Calculated properties

| Formula | Space group | Case | Functional | Result |
|---|---|---|---|---|
| W2Pd | P4/nmm, no. 129 | - | GAM | mean density of states in a window of roughly ±0.4 eV centred on EF 0.888 states/eV per atom |
| Ag4Cu5 | Cm, no. 8 | Cu-site Co (CoCu) (site 2 of 5), 1 out of 20 | PBEsol | mean density of states in a window of roughly ±0.4 eV centred on EF 0.368 states/eV per atom; spin polarization near the Fermi level -17.96 %; total magnetic moment per cell 1.366 Bohr magnetons; maximum spin magnetic moment on a single atom 1.391 Bohr magnetons |
| Ti3Te2 | I4/mmm, no. 139 | - | LDA | mean density of states in a window of roughly ±0.4 eV centred on EF 0.885 states/eV per atom |
| enargite-type Cu3SbS4 | - | Cu-site Zr (ZrCu) (site 2 of 2), 1 out of 12 | r2SCAN | mean density of states in a window of roughly ±0.4 eV centred on EF 0.392 states/eV per atom |
| La2Au3Al4Si2 | Cmmm, no. 65 | neutral B interstitial defect (B_i), 33-atom supercell | PBEsol | mean density of states in a window of roughly ±0.4 eV centred on EF 0.333 states/eV per atom |
| V3WAl2C2 | P3m1, no. 156 | vanadium-site Nb (Nb_V) (site 3 of 3), 1 out of 12 | PBEsol | mean density of states in a window of roughly ±0.4 eV centred on EF 0.547 states/eV per atom |
| Ti6Ni7Al16 | Fm-3m | neutral Ni vacancy (site 2 of 2), 29-atom cell | r2SCAN | mean density of states in a window of roughly ±0.4 eV centred on EF 0.409 states/eV per atom |
| MnGaGe | P4/nmm, no. 129 | Ge-site Sb (SbGe), 1 out of 8 | HSE06 | mean density of states in a window of roughly ±0.4 eV centred on EF 0.287 states/eV per atom; spin polarization near the Fermi level -4.03 %; maximum spin magnetic moment on a single atom 4.088 Bohr magnetons |